Calculated properties

formula & symmetry & functional & result \\
\hline
La2Zn4SnGe3 & P-4m2 & r²SCAN & Ge 4p PDOS per atom integrated over occupied states 3.5; occupied Ge 4p band centre relative to E$_F$ -3.43 eV \\
Mg$_{14}$FeZn & #187 & r²SCAN & Fe 3d PDOS per atom integrated over occupied states 6.8; occupied Fe 3d band centre relative to E$_F$ -2.93 eV; Zn 3d PDOS per atom integrated over occupied states 10; occupied Zn 3d band centre relative to E$_F$ -7.41 eV \\
Y5Mg2Fe2 & Cmce & r²SCAN & Y 4d PDOS per atom integrated over occupied states 2.2; occupied Y 4d band centre relative to E$_F$ -1.31 eV; Fe 3d PDOS per atom integrated over occupied states 6.8; occupied Fe 3d band centre relative to E$_F$ -2.23 eV \\
PtAu$_3$Bi$_6$ & #14 & r2SCAN+rVV10 & Bi 6p PDOS per atom integrated over occupied states 3.2; occupied Bi 6p band centre relative to E$_F$ -3.21 eV \\
CaScAlSiO6 & P21/c & r²SCAN & O 2p PDOS per atom integrated over occupied states 5.2; normalized first moment of the occupied O 2p projected density of states about the VBM -2.10 eV \\
Nb$_4$ZnInC$_2$ & #187 & r²SCAN & Nb 4d PDOS per atom integrated over occupied states 4.2; occupied Nb 4d band centre relative to E$_F$ -3.04 eV; Zn 3d PDOS per atom integrated over occupied states 9.9; occupied Zn 3d band centre relative to E$_F$ -6.93 eV; In 5s PDOS per atom integrated over occupied states 1.1; occupied In 5s band centre relative to E$_F$ -6.06 eV \\
Y$_4$NiTe$_3$ & #65 & r2SCAN+rVV10 & Te 5p PDOS per atom integrated over occupied states 4.6; occupied Te 5p band centre relative to E$_F$ -4.01 eV \\
Fe$_3$GaSn$_2$ & #191 & r²SCAN & Sn 5s PDOS per atom integrated over occupied states 1.4; occupied Sn 5s band centre relative to E$_F$ -8.23 eV; Sn 5p PDOS per atom integrated over occupied states 2.9; occupied Sn 5p band centre relative to E$_F$ -3.93 eV \\
Pb$_3$I$_4$Br$_2$ & #166 & r2SCAN+rVV10 & Pb 6s PDOS per atom integrated over occupied states 2.0; normalized first moment of the occupied Pb 6s projected density of states about the VBM -6.83 eV; Pb 6p PDOS per atom integrated over occupied states 1.5; I 5p PDOS per atom integrated over occupied states 5.3; normalized first moment of the occupied I 5p projected density of states about the VBM -1.45 eV; Br 4p PDOS per atom integrated over occupied states 5.4 \\
SnP2O7 & P-1 & r²SCAN & O 2p PDOS per atom integrated over occupied states 5.0; normalized first moment of the occupied O 2p projected density of states about the VBM -2.61 eV \\
Na$_3$BiSiO$_4$(CO$_3$) & #11 & r²SCAN & C 2p PDOS per atom integrated over occupied states 1.4; normalized first moment of the occupied C 2p projected density of states about the VBM -6.57 eV; O 2p PDOS per atom integrated over occupied states 5.0; normalized first moment of the occupied O 2p projected density of states about the VBM -3.26 eV \\
Yb$_2$Cu$_3$(TeO$_3$)$_4$Cl$_4$ & #2 & r2SCAN+U+rVV10 & Yb 5d PDOS per atom integrated over occupied states 1.1; normalized first moment of the occupied Yb 5d projected density of states about the VBM -3.57 eV; Yb 4f PDOS per atom integrated over occupied states 13; normalized first moment of the occupied Yb 4f projected density of states about the VBM -1.49 eV; Cu 3d PDOS per atom integrated over occupied states 9.2; normalized first moment of the occupied Cu 3d projected density of states about the VBM -3.33 eV \\